Computed values

## LaHf4Mo2 in Pm
r²SCAN results
net magnetic moment: 0.00 μB per atom

## CuSnP in P-3m1
r2SCAN+rVV10 results
net magnetic moment: 0.00 μB per atom

## Ba3BiSnO4 in P4/nmm
r²SCAN results
net magnetic moment: 0.03 μB per atom

## MgZnNiPtS4 in P-1
r2SCAN+rVV10 results
net magnetic moment: 0.00 μB per atom

## ZrW2B6 in R-3m
PBEsol results
net magnetic moment: 0.00 μB per atom

## CsNiO2 in Cmce
r2SCAN+U results
net magnetic moment: 0.00 μB per atom

## Mn2Pd3S6 in Im-3m
r²SCAN results
net magnetic moment: 0.73 μB per atom

## Mn2CrSbS6 in Cm
r2SCAN+rVV10 results
remark: the magnetic order is undecided
net magnetic moment: 1.10 μB per atom

## Cr3Ni3Pd in I4mm
r²SCAN results
net magnetic moment: 0.14 μB per atom

## Co3Pd5 in P4/mmm
r²SCAN results
net magnetic moment: 0.95 μB per atom

## Au2Sn2O3 in Pmn21
r2SCAN+rVV10 results
net magnetic moment: 0.00 μB per atom

## YV6W in P-1
r²SCAN results
net magnetic moment: 0.00 μB per atom

## AgGaO2 in I-42d
r²SCAN results
net magnetic moment: 0.00 μB per atom

## MgSnO in Pmmm
r2SCAN+rVV10 results
net magnetic moment: 0.00 μB per atom

## Ge5Te3 in Cmcm
r2SCAN+rVV10 results
net magnetic moment: 0.00 μB per atom

## Ti11S2 in C2/m
r²SCAN results
net magnetic moment: 0.00 μB per atom